DFT results

[r2SCAN] SnAs2O7 (P2_1): net magnetic moment μ = 0.00 μB per atom
[r2SCAN] Cr12FeSi26 (I4/m): mass per unit volume = 5.17 g/cm³, formation energy with respect to competing phases = 24 meV per atom, atomisation energy per atom = 4.55 eV/atom, DOS at the Fermi level = 0.15 per eV per atom
[r2SCAN] Pt3Rh2OsNi2Co (I4mm): bulk modulus = 256 GPa
[r2SCAN] GaSc7N7 (P4/mmm): average volume per atom = 11.8 Å3/atom
[r2SCAN+U] TiFe8O14 (R3): bulk modulus = 204 GPa
[r2SCAN+rVV10] Ga2Te5 (I4/m), (101) surface: E_surf = 0.43 J m-2
[r2SCAN] Pd3Y5 (P6_3/mcm), (11-22) slab: work function φ = 3.11 eV
[PBEsol] AlGa2Ni2 (P-3m1): bulk modulus = 143 GPa
[r2SCAN] AlBe3CuO5 (R3m): shear modulus = 126 GPa, modulus of elasticity = 314 GPa
[HSE06] Ni5Sb4O15 (P3c1) (remark: the magnetic order is undecided): maximum on-site magnetic moment = 1.72 Bohr magnetons, saturation magnetic polarisation Js = 0.00 T, energy advantage of parallel spin alignment over the best alternative arrangement = -9 meV per magnetic atom
[r2SCAN] Be4Pd5P (Amm2): net magnetic moment μ = 0.00 μB per atom
[HSE06] GaTlO3 (Pna2_1): computed smallest direct band-gap energy Eg,dir = 1.68 eV, computed Eg^SOC = 1.61 eV, mass per unit volume = 8.10 g/cm³, formation energy with respect to competing phases = 53 meV per atom
[r2SCAN+rVV10] Cu2MoTe4 (I-42m): shear modulus = 18 GPa, modulus of elasticity = 44 GPa
[r2SCAN] protoenstatite (MgSiO3): net magnetic moment μ = 0.00 μB per atom
[r2SCAN] wurtzite ZnO (P63mc): mass per unit volume = 5.72 g/cm³, atomisation energy per atom = 3.79 eV/atom [measured: density = 5.6 g/cm³ (pigment), cohesive energy = 174 kcal/mol, or 3.77 eV per atom (four-coordinate structure)]
[the study of a defect (r2SCAN, against HSE06's band edges)] Al3In2P5 (Cmc2_1), point defect Si_P: defect formation energy (DFE) with EF at the center of the band gap, under defect-favoring growth conditions = 1.06 eV